* Hf3TaS5Te3 (P3m1): DFT-LDA calculated band gap 0.00 eV
* In<sub>2</sub>Ga<sub>2</sub>PSb<sub>3</sub> (P3m1, No. 156), biaxially strained by -0.8% in the (0001) plane: r²SCAN volume 29.4 Å³ per atom
* Hf<sub>2</sub>TiV<sub>2</sub>Se<sub>10</sub> (P-3m1, No. 164): rVV10 lattice constant a 3.647 Å, lattice constant c 30.27 Å, density 6.174 g/cm³, mean distance to the nearest neighbour 2.618 Å
* Hf<sub>4</sub>Pd<sub>3</sub>Au (Pm, No. 6): r²SCAN+D3(BJ)-ATM density of states within about 0.2 eV of the Fermi level 0.797 states/eV per atom